DFT results

DFT (r2SCAN) predicts that the (11-20) surface of In2Al2PAs3 (space group P3m1) (6.2 Å film) has an IP of 5.58 eV. PET-MAD-S 1.6 (machine-learned potential) gives Al3NiRh2 (space group P4/mmm, tetragonal) a volume of 12.8 Å³ per atom. hybrid DFT (HSE06) predicts that the (010) surface of InGa3PSb3 (space group P1) (8.5 Å film) has an E_vac − E_CBM of 3.71 eV. hybrid DFT (HSE06) gives Mg6TiY (space group P4/mmm, tetragonal) a density of electronic states g(E) within roughly 0.4 eV on either side of the Fermi level of 0.479 states/eV per atom, a spin polarisation near the Fermi level of -13.06 % and a largest on-site spin moment of 1.861 μB. rVV10 gives PdPtSe4 (space group C2/m, monoclinic) a volume of 21.4 Å³ per atom. PET-OMat-S (machine-learned potential) predicts that CMoTi (space group R3m, rhombohedral) has a lowest optical-branch frequency at the BZ center (negative for an imaginary mode) of 213.7 cm-1. HSEsol predicts that the Al3As2P (10-10) surface (space group P63mc, hexagonal) (6.9 Å film) has a computed direct gap Eg,dir of 2.496 eV. MACE-MPA-0 (machine-learned potential) gives AlCu2Ni12Pt (space group I4/mmm, tetragonal) a K0 of 187 GPa.